{"compound": "aluminum barium oxide glass (Ba/(Al+Ba) = 0.21)", "method": "r2SCAN+rVV10", "remark": "a learned potential made the glass", "harmonic phonon specific heat at 500 K [kJ/(kg K)]": 0.699, "harmonic phonon specific heat at 600 K [kJ/(kg K)]": 0.732}